Calculated properties

PET-MAD-S 1.6+D3(BJ) (machine-learned potential) gives InAl2P3 (I-4m2) (on the lattice of InAl2As3) a modulus of rigidity (Hill average) of 38.93 GPa, an isotropic Young's modulus in the Voigt–Reuss–Hill (VRH) scheme of 93.08 GPa, a stiffness matrix element C11 of 108.8 GPa, a stiffness matrix element C12 of 11.83 GPa, a stiffness matrix element C13 of 32.27 GPa and a stiffness matrix element C33 of 88.12 GPa. vdW-DF-cx gives hafnium zirconium titanium nitride (Hf2ZrTi2N5) (No. 44) a cell volume per atom of 10.9 A^3/atom. GGA-PBEsol gives yttrium aluminum oxide (Y3AlO6) (No. 8) a cell volume per atom of 13.9 A^3/atom. MACE-MPA-0 (machine-learned potential) predicts that Ge5Si7 (No. 8) (remark: without LO-TO splitting) has a highest optical phonon frequency at Γ of 399 cm^-1. LDA predicts that CuAu-type Ga0.5In0.5As (1.5 GPa) has a cell volume per atom of 24.3 A^3/atom. GGA-PBEsol gives indium gallium phosphide (InGa2P3) (No. 36) a density of 4.430 g/cm3, a nearest-neighbor distance averaged over all atoms of 2.384 Å, an a-axis lattice constant of 11.80 Å, a cell parameter along the b axis of 6.817 Å, a lattice constant c of 6.468 Å and a mean P-site bond distance (CN = 4) of 2.418 Å. HSE06 gives molybdenum tin selenide (MoSn2Se6) (No. 12) (with the lattice vectors of MoSn2S6) a maximum local spin moment of 1.659 Bohr magnetons. GGA-PBE predicts that lanthanum aluminum oxide (LaAlO3) (No. 74) has an E_f of -3.32 eV atom⁻¹. In the lab, La2Al2O6 (R-3c) shows a formation enthalpy of -3588 kJ/mol (298 K). GGA-PBE gives ScInN2 (R-3m) (at 4 GPa) a change in cell volume of -2.110 %. GGA-PBE predicts that Hf2SnSiO8 (No. 119) ((001) biaxial strain, ε = +3%) has an E_strained − E_unstrained of 20.12 meV atom⁻¹ and a mean in-plane normal stress in the tension-positive convention of 8.513 GPa. GGA-PBEsol predicts that titanium manganese indium antimonide (Ti3Mn3InSb) (No. 38) ((001)-plane biaxial strain: +2.4%, cell clamped out of plane) (remark: doubtful) has an electronic density of states near the Fermi level (within about 0.2 eV) of 0.876 states/eV per atom, a spin polarization P close to the Fermi level of -12.16 %, a maximum local spin moment of 2.624 Bohr magnetons, an E_strained − E_unstrained of 12.94 meV atom⁻¹ and a mean in-plane normal stress in the tension-positive convention of 5.580 GPa. GGA-PBE gives WMoO2S2 (No. 187) an electronic density of states near the Fermi level (within about 0.2 eV) of 0.115 states/eV per atom.